DFT results

Within HSE06+rVV10 on r²SCAN+rVV10 geometries, one Cr atom on free-standing monolayer 1H-MoSe2 with one Se vacancy in the upper face (where it lands from above, in a periodic sheet of 80 atoms) is found to have a HOMO level, with the atom-side vacuum level as zero of -5.40 eV and a LUMO level, with the atom-side vacuum level as zero of -4.30 eV.
Within r²SCAN with semicore states, an In atom (bonded to 6 O at 2.06 to 2.23 Å) in amorphous InGaZnO4 generated with a cooling rate of 3 K/ps (quenched, defect-free, sample ID 2) (remark: such values missed their lab check, which had only other elements; a learned potential made the glass; the sign means little, as η is near 1) is found to have a quadrupole coupling constant C_Q of ¹¹⁵In of 182 MHz.
Within LAK + Landauer transport, an interstitial hydrogen impurity at the (101) twin interface in C54 TiSi2 (2.49 solute atoms per nm², with a the shortest axis and c the longest) (remark: the same calculation in r2SCAN missed its lab check on pure metals' clean boundaries; the solute hardly binds there; the solute's site lies off the boundary plane; may not be converged) is found to have an increase in resistance-area product over the clean boundary of 0.213 fΩ m², a specific resistance (resistance × area) of 1.18 fΩ m², a mean electron reflection probability of 43.3 % and an area-normalized Landauer conductance of 0.3673 ×10¹⁵ S/m².
Within transition-state theory with Eckart tunneling on ωB97M-V//ωB97X-D3(BJ), the gas-phase reaction RuO4 + Si(NH2)(OSiH3)3 → RuO3(NHSi(OSiH3)3)(OH) (second reactant: a molecular model of an amino group on oxide; surface modeled: silicon oxynitride) (remark: not checked against measurements; spin-contaminated; part of the path wasn't followed, so the barrier may be higher) is found to have a log10 of the ratio of reaction rate to collision rate at 100 °C in the high-pressure limit of -23.9, a log10 of the ratio of reaction rate to collision rate at 200 °C in the high-pressure limit of -20.2, a log10 of the ratio of reaction rate to collision rate at 300 °C in the high-pressure limit of -17.8 and a log10 of the ratio of reaction rate to collision rate at 400 °C in the high-pressure limit of -16.0.
Within LAK on r²SCAN geometries, a Ga atom (bonded to 4 O at 1.81 to 1.89 Å) (the 3rd highest in coupling of 3 such) in a-InGaO (In:Ga = 1:2) (quenched, defect-free, sample ID 2) (remark: such values missed their lab check; a learned potential made the glass) is found to have a C_Q (e²qQ/h) of ⁷¹Ga of -22.7 MHz.
Mg at the coincidence interface of Cu(111) with bcc Ta(110) (substitutional Cu site, distance to interface 3.1 Å, area per solute atom 0.78 nm², surface unit cell ratio 14:10, rotation angle 10.2°, Ta strain 3.1% and -2.7%) was studied in r2SCAN (remark: not checked against measurements; an idealized interface, with no sites tried inside the Ta), where its E_seg vs. substitutional solute in bulk Cu (E_seg < 0: segregation favored) equals -0.16 eV.
the gas-phase dissociative ionization e⁻ + PbOCl2 → PbCl2⁺ + O + 2 e⁻ was studied in r²SCAN-D4//ωB97X-D3(BJ) (remark: not checked against measurements), where its reaction threshold energy from thermochemistry at 0 K equals 10.90 eV.
Interstitial H next to interstitial N in 4H-SiC in P63mc (4H polytype, charge 0, on the C site with 4 Si at 1.88 to 1.90 Å, atom: N with 1 C at 1.41 Å and 2 Si at 1.69 to 1.70 Å, part of the defect) was studied in r²SCAN ΔSCF (remark: such values missed their lab check), where its N 1s BE shift referenced to the nitrogen-on-carbon defect with charge +1 equals -2.20 eV, its initial-state component of the N 1s XPS chemical shift, referenced to nitrogen substituting for carbon in the +1 charge state equals -2.65 eV and its final-state relaxation contribution to the N 1s BE shift (reference: N on the C sublattice at charge +1) equals 0.45 eV.
Within RPBE on r²SCAN geometries, vacancy-assisted Li migration in Al-Sc compound Al3Sc in Pm-3m (on the Al sublattice, in a pair with one Al vacancy) (remark: not checked against measurements; activation energies built on it missed their lab check) is found to have an E_m (3D) of 0.95 eV and a highest saddle-point energy for solute jumps, relative to the most stable solute–vacancy pair of 0.64 eV.
the elementary step CH3NCH* → CH3NC* + H* on the Ni-terminated (100) surface of δ-Ni2Si (axes b < a < c) was studied in harmonic transition-state theory on r²SCAN+rVV10//rev-vdW-DF2 (remark: the same calculation in rev-vdW-DF2 missed its lab check on barriers), where its base-10 logarithm of the forward reaction rate constant in s⁻¹ at 200 °C equals 4.8, its base-10 logarithm of the forward reaction rate constant in s⁻¹ at 300 °C equals 6.4, its base-10 logarithm of the forward reaction rate constant in s⁻¹ at 400 °C equals 7.5 and its log10 of the reverse rate coefficient in s⁻¹ per surface site at 300 °C, for unit coverages of the reacting species equals 6.6.
Within CCSD(T)//ωB97X-D3(BJ), the gas-phase ion-pair dissociation e⁻ + HfCl(OH)2 → Hf(OH)2⁺ + Cl⁻ + e⁻ (remark: not checked against measurements) is found to have a reaction threshold energy from thermochemistry at 0 K of 8.18 eV.
the first saddle point along the Si–O bond-breaking path for Si(OSiH3)2(OCH3)-OSiH3 (SiO2 cluster model) + F⁻ in water (3 further explicit waters, etchant at 1 mol/L, associative path; at this point: Si-F forms) was studied in B3LYP-D4/C-PCM, where its distance between the central Si and the leaving O equals 1.644 Å, its magnitude of the imaginary vibrational frequency equals 72 cm⁻¹, its bond-forming Si–F distance equals 2.293 Å and its bond angle between the attacking and departing groups equals 79 deg.